Calculated properties

crystal	space group	system	theory	remark	result
C_O + H near the interface of amorphous HfO2 on amorphous InGaZnO4	-	a-InGaZnO4 side of interface 1, d = 3.1 Å	HISS	one site in one model; includes a wider rearrangement of the stack; an unsure charge correction; the passivant doesn't stay bonded at the defect; its depth differs with its charge; not checked against measurements	reaction energy of passivation with H2 as the atomic reservoir, EF at midgap of amorphous InGaZnO4 (negative if exothermic) -2.52 eV
Cp2Ru on a clean Ag(111) surface	-	adsorbed as the whole molecule, 0.87 per square nanometre	r2SCAN+rVV10	this method missed its lab check	adsorption energy (negative if bound) -0.75 eV
bare monoclinic ZrO2(001)	-	ordered monolayer of the carboxylic acid C11H5F17O2 (R-COOH → RCOO* + H*, R = 1H,1H,2H,2H-perfluorodecyl, H* on a surface anion)	rev-vdW-DF2	this kind of calculation missed its lab check; at one density or more, includes a rearrangement of the surface	SAM packing density with the lowest energy per adsorbate (1.86 vs 2.48 vs 3.73) 1.86 molecules/nm²
a shorted capacitor of polar (Pca21) Hf0.5Zr0.5O2 (111) between Ru(0001) electrodes	-	6 cation planes thick, ordered alloy, hcp Ru strained to fit the film, abrupt single-domain model, polarization counted from cubic fluorite, with Mo in place of all the outermost cations and 1 O added for each outermost cation at its top interface, polarized toward the top interface	r2SCAN+rVV10	not checked against measurements; rough, as the potential in the film isn't linear; the film became distorted at an interface	D-field in the middle of the film 43.2 μC/cm2
bilayer of SnSSe (Se-Sn-S from the bottom) on GaSe sliding from AbbA BcA to AbbA CaB stacking	-	stacking notation starts at the bottom, capitals mark anions, common in-plane lattice imposed on the layers	HSE06-D3(BJ) on r2SCAN+rVV10 geometries	not checked against measurements	change in electrostatic potential difference across the slab (vacuum above minus vacuum below) 39.2 mV; switchable 2D polarisation (half the magnitude of the change in vertical dipole per unit area) 0.173 pC/m
monoclinic (P21/c) Hf0.5Zr0.5O2 with Y on 9.38% of the cation sites and V on 9.38% of the cation sites	-	stress-free, one quasi-random Hf13Zr13Y3V3O64 cell	r2SCAN+rVV10	not checked against measurements	average ion-clamped dielectric constant ε∞ 4.97
diamond (C)	-	Va_C–Mg_C center, net spin moment: 0 μB for charge 0, 1 μB for charge -1, metastable defect configuration for charge -1	HISS	may be a broken-symmetry spin state	mass-weighted structural difference ΔQ = (Σ mi ΔR_i²)^½ between charge states 0 and -1 0.54 amu^½ Å; max. atomic displacement, 0/-1 0.07 Å
beta-Si3N4	P63/m	Pb on Si's site, neutral, 1e20 defects/cm³, averaged over directions	PBEsol (partly with r2SCAN force constants) + T-matrix and Boltzmann transport	the same calculation in r2SCAN missed its lab check; this method makes the pure crystal's conductivity far too high	phonon heat conductivity at a temperature of 200 K 53.5 W/(m·K); phonon heat conductivity at a temperature of 400 K 39.3 W/(m·K); phonon heat conductivity at a temperature of 600 K 30.7 W/(m·K)
hexagonal La2O3	P-3m1	Ge on La's site next to interstitial O, charge +2, spin 1/2, about C1 symmetry, nucleus: La with 7 O at 2.34 to 2.81 Å, 4.78 Å from the atom with the most spin	PBEsol on HSE06 geometries	-	net spin within the atom's Voronoi cell 0.002 electrons
an N dangling bond (backed by three Ga) with added F near the interface of SiO2 on the polar faces of GaN	-	1.1 Å into the GaN from interface 2, the N face, (000-1), of GaN against SiO2	HSE06	one site in one model; the site was built around H, so may be tight; a lower structure may be missing; not checked against measurements	energy gained by moving F from an interstitial site 4.9 Å into GaN to the bound site, EF at the gap centre of GaN 1.65 eV
Mo(110) surface with a 1/2 ML (2×1) oxygen overlayer in threefold sites	-	Mo atom (bonded to O and 4 Cl, and to O of the surface) of intact adsorbed MoOCl4, adsorbed at an areal density of 0.89/nm²	r2SCAN ΔSCF on r2SCAN+rVV10 geometries	not checked against measurements; partly dissociated, with a bond stretched by over 18%; at best metastable, as a reacted form is lower; about the mean of a spin-split line; less sure for a transition metal in a compound	work-function-corrected Mo 3d5/2 binding-energy shift (φ of the adsorbate-free surface added) relative to Mo coordinated by O and 4 Cl in the free MoOCl4 molecule -6.22 eV; initial-state part of the Mo 3d5/2 shift (relative to Mo bonded to O and 4 Cl in gaseous MoOCl4, after adding the adsorbate-free surface's work function) -2.77 eV; final-state (screening) part of the Mo 3d5/2 shift (relative to Mo bonded to O and 4 Cl in gaseous MoOCl4, after adding the adsorbate-free surface's work function) -3.45 eV
reaction Al(acac)I* → Al(acac)* + I* on Al-terminated NiAl(100)	-	acac: acetylacetonate	rev-vdW-DF2	this method puts whole depositions too far uphill	ΔEr (each adsorbed species calculated separately) 0.21 eV
gas-phase abstraction Si(CH3)3(N(CH3)2) + O → Si(CH3)3(N(CH2)(CH3)) + OH	-	-	ωB97X-D3(BJ)	-	standard entropy of activation at 298 K (p° = 1 bar) on the triplet surface with respect to infinitely separated reactants -113.5 J/(mol K); zero-point correction to the triplet barrier height measured from the separated reactants -1.4 kJ mol⁻¹
o-HfO2	Pca21	Zr_Hf defect, charge -1, spin 1/2, about C1 symmetry, nucleus: Hf with 7 O at 2.04 to 2.27 Å, 3.52 Å from the atom with the most spin	DD-PBE0 on HSE06 geometries	the electron may be partly the host's own	net spin within the atom's Voronoi cell 0.004 electrons
thermal ALD of NiSi on Ni/Si-terminated NiSi(010) (axes b < a < c) from Ni(iPr-amd)2, then SiH2Cl2	-	doses: 10 Pa for 2 s then 100 Pa for 10 s, with 5 s purges, iPr-amd: N,N'-diisopropylacetamidinate	a mean-field microkinetic model on optB88-vdW//rev-vdW-DF2 (worse than guessing on published processes)	this model missed its lab check; growth from the precursor alone may be false; the precursor already loosens a ligand as it lands; the model has no sink for the precursor's carbon, so any that stays limits growth; some by-products' volatility is assumed; saturation is unsure, as dense layers rebuild the surface; no growth of NiSi, with solid C favoured; that may be false, as this functional puts deposition too far uphill	net growth per cycle (GPC) of Ni at 100 °C 0.00 atoms/nm²; net growth per cycle (GPC) of Si at 100 °C 0.00 atoms/nm²; net growth per cycle (GPC) of Ni at 200 °C 0.00 atoms/nm²; net growth per cycle (GPC) of Si at 200 °C 0.011 atoms/nm²
amorphous In-Ga-Zn oxide (In:Ga:Zn = 1:1:4)	-	Zn atom (neighbours O at 1.83, 2.02, 2.07 and 2.07 Å; nearest metal Zn at 2.60 Å; 2.44 Å from the defect) at interstitial H (charge +1; as a hydroxyl; nearest metals Zn at 2.4 Å, Zn at 2.4 Å, Zn at 2.5 Å, Zn at 2.7 Å and In at 2.7 Å)	LAK on r2SCAN geometries	such values missed their lab check; a learned potential made the glass; the sign means little, as η is near 1	C_Q (e²qQ/h) of ⁶⁷Zn 29.0 MHz; EFG asymmetry parameter η 0.95
a shorted capacitor of polar (Pca21) ZrO2 (001) between Ti-ended TiN(111) electrodes	-	8 cation planes thick, rock-salt TiN strained to fit the film, abrupt single-domain model, polarization counted from cubic fluorite, with 1/2 O added for each outermost cation at its top interface	LDA on r2SCAN+rVV10 geometries	not checked against measurements; a band edge is near the Fermi level in r2SCAN+rVV10, so carriers may spill into the film; electrons in the film probably pin an interface's barrier; such voltages were far off in lab checks, mostly with the wrong sign	built-in bias Vbi (TE minus BE electron barrier, D = 0) -0.12 V
2H-MoS2	-	O_S–Nb_Mo center, 2H polytype, at the measured lattice, charge -1, atom: O with 2 Mo at 2.07 Å and 1 Nb at 2.08 Å, part of the defect	r2SCAN ΔSCF	such values missed their lab check	O 1s binding energy minus that of oxygen substituting for sulfur in charge state 0 -0.59 eV; initial-state O 1s binding-energy shift with respect to the O_S defect with charge 0 -0.67 eV; core-hole screening contribution to the O 1s binding-energy shift with respect to substitutional O_S with charge 0 0.08 eV
In-Ga-Zn oxide (amorphous, 1:4:1 metal atomic ratio)	-	Ga atom (bonded to 4 O; 3.18 Å from the defect) at an O vacancy holding one H (charge +1; as H on metal; the missing O was bonded to 1 In and 3 Ga; nearest metals Ga at 1.9 Å, Ga at 2.1 Å, Ga at 2.5 Å, In at 2.5 Å and Ga at 3.2 Å)	HSE06 on r2SCAN geometries	such values missed their lab check; a learned potential made the glass	⁷¹Ga quadrupole coupling constant (C_Q) 16.1 MHz
thermal ALD of CuAl on Al/Cu-terminated η2-CuAl(001) (axes b < c < a) from Cu(hfac)(cod), then AlCl3, then H2	-	doses: 10 Pa for 2 s then 100 Pa for 10 s then 100 Pa for 10 s, with 5 s purges, cod: 1,5-cyclooctadiene, hfac: hexafluoroacetylacetonate	a mean-field microkinetic model on optB88-vdW//rev-vdW-DF2 (worse than guessing on published processes)	this model missed its lab check; the precursor already loosens a ligand as it lands; the model has no sink for the precursor's carbon, so any that stays limits growth; saturation is unsure, as dense layers rebuild the surface; no growth of CuAl; that may be false, as this functional puts deposition too far uphill; not yet steady	net growth per cycle (GPC) of Al at 400 °C 0.00 atoms/nm²; net growth per cycle (GPC) of Cu at 400 °C 0.0086 atoms/nm²
an Al vacancy near the interface of Si3N4 on the polar faces of Al0.25Ga0.75N	-	5.8 Å into the Al0.25Ga0.75N from interface 1, the metal face, (0001), of Al0.25Ga0.75N against Si3N4, at a site bonded to 4 N, Fermi level at the VBM of Al0.25Ga0.75N, against fcc Al	HISS	one site in one model; the defect moves or rebonds away from this site; a hybrid's energy for a metal is a doubtful reference; not checked against measurements	ΔEf, charge state +4 5.48 eV; ΔEf, charge state +3 6.00 eV; ΔEf, charge state +2 7.76 eV; ΔEf, charge state +1 9.13 eV
In-Ga-Zn oxide (amorphous, 10:1:1 metal atomic ratio)	-	Ga atom (neighbours O at 1.81, 1.81, 1.91 and 2.00 Å; nearest metal In at 2.85 Å; 2.14 Å from the defect) at an O vacancy (charge +2; the missing O was bonded to 2 In and 1 Ga; nearest metals Ga at 2.1 Å, In at 2.4 Å, In at 2.4 Å, Zn at 2.9 Å and In at 3.5 Å)	HSE06 ΔSCF on r2SCAN geometries	not checked against measurements; a learned potential made the glass; without the cell's charged background, about 0.2 eV higher per unit of positive charge	Ga 2p core-level binding energy shift relative to the Ga average in the defect-free film 0.40 eV
Al3Hf	I4/mmm	free-standing (112) slab, 0.94 nm thick,, D0₂₂ structure, 4 atomic layers	r²SCAN	not checked against measurements	formation energy per atom relative to the parent bulk crystal at 0 K 0.366 eV/atom; surface excess energy based on nominal area at 0 K 1.62 J m⁻²
amorphous In-Zn mixed oxide with a molar In-to-Zn ratio of 2:1	-	O atom (bonded to 2 In and 2 Zn at 1.90 to 2.25 Å), quenched sample no. 7, free of defects	HSE06 on r2SCAN geometries	such values missed their lab check; a learned potential made the glass	nuclear quadrupole coupling constant C_Q of ¹⁷O 1.85 MHz
HfO4Si	I41/amd	N_O–N_O center, charge -1, spin 1/2, about C1 symmetry, nucleus: Hf with 7 O at 2.10 to 2.34 Å and 1 N at 2.19 Å, 4.74 Å from the atom with the most spin	DD-PBE0 on HSE06 geometries	this charge is never the stable one	net spin within the atom's Voronoi cell 0.010 electrons
Zn-doped Σ11 (332)[1-10] symmetric tilt grain boundary in fcc Cu	-	area per solute atom of 1.20 nm²	RPBE	the same calculation in r2SCAN missed its lab check	E_seg at the most favorable segregation site, relative to a substitutional site in bulk Cu (negative if bound) -0.12 eV
LiF(100)	-	ligand transfer F* + SnCl2 → Cl* + SnFCl, which hands Cl to a top Li atom (originally bonded to 5 F), 1.18 nm² cell	ωB97M-V//r2SCAN+rVV10	r2SCAN+rVV10 missed its lab check on barriers; no saddle was found; the product has a lower form	ΔE‡ relative to the adsorbed state 3.15 eV
HfC	Fm-3m	In migration by the vacancy mechanism, on C's site, paired with a vacancy of C	optB86b-vdW on r2SCAN geometries	not checked against measurements; activation energies built on it missed their lab check	migration energy for three-dimensional diffusion 3.63 eV; highest saddle-point energy for solute jumps, relative to the most stable solute–vacancy pair 2.41 eV
layered hexagonal (held flat) ZnO with Se on 8.33% of the anion sites	-	fully relaxed Zn48O44Se4 supercell	r²SCAN	not checked against measurements	a-axis length 3.458 Å; c-axis length 4.708 Å
4H-SiC (P63mc) with Mn on 1.56% of the Si sites (7.6×10²⁰ cm⁻³)	-	periodic array of neutral dopants, site beside 4 C (quasi-cubic), at the undoped r2SCAN lattice, site symmetry 3m, no spin-orbit coupling	HSE06 on r2SCAN geometries	not checked against measurements; another form is close in energy, and other methods may prefer it	calculated average energy of the lowest majority-spin dopant band in the gap above the VB edge 1.36 eV; calculated bottom of the lowest majority-spin dopant-induced band in the gap, with respect to the VBM 1.16 eV; calculated lowest majority-spin in-gap IB top above the VBM 1.52 eV; occupation of the lowest in-gap majority-spin impurity band 50 %; Mn weight of the lowest majority-spin impurity band in the band gap 38 %; share on Mn's neighbours of the lowest majority-spin impurity band in the gap 31 %
bixbyite In2O3	-	O_i–H_i center, net spin moment: 1 μB for charge +2, 0 μB for charge +1, metastable defect configuration for charge +2	r²SCAN	the pair isn't bound at some charges; one charge would lose its carrier to a band; the host also self-traps holes; such energies were too low in their lab check	vertical photoionization energy for hole emission from charge state +2 0.71 eV
amorphous In-Zn mixed oxide with a molar In-to-Zn ratio of 1:3	-	O atom (bonded to 2 In and 2 Zn; 3.72 Å from the defect) at interstitial H (charge -1; as H on metal; nearest metals Zn at 1.6 Å, Zn at 1.7 Å, Zn at 2.0 Å, Zn at 2.6 Å and Zn at 3.4 Å)	HSE06 on r2SCAN geometries	such values missed their lab check; a learned potential made the glass; usually not the lowest form at this charge; the sign means little, as η is near 1	nuclear quadrupole coupling constant C_Q of ¹⁷O -2.74 MHz